Simulation summary

[r²SCAN+rVV10] Pnma Na2S5(011) on Pnma YAlO3(100): separation work = 0.41 J m⁻², d_min (film–substrate) = 2.30 Å, interfacial dipole shift = -0.95 eV
[r²SCAN+rVV10] NiSb(10-10)/Nb3Te(100): separation work = 2.57 J m⁻², d_min (film–substrate) = 2.61 Å, contact potential difference Φ(film) − Φ(substrate) = 0.97 eV